Calculated properties

Calculations on the loss of one H atom from adsorbed CH₃NHCCH₂ to the Co(0001) surface, leaving CH₂CNHCH₂* and H* with RPBE//rev-vdW-DF2 (remark: not checked against measurements) yield a reaction energy (each species adsorbed separately) of 0.31 eV.
With RPBE//rev-vdW-DF2, we obtain for dissociation of adsorbed SiBr₃I into SiBr₂I* and Br* on Si-terminated TaSi₂(101̄2) (remark: not checked against measurements) a reaction energy (each species adsorbed separately) of -1.04 eV.